formula; case; method; remark; mean static electronic polarizability [Å³]
gaseous TiCp(OH)2; name: (cyclopentadienyl)dihydroxotitanium; ωB97M-V without VV10//ωB97X-D3(BJ); not checked against measurements; 13.6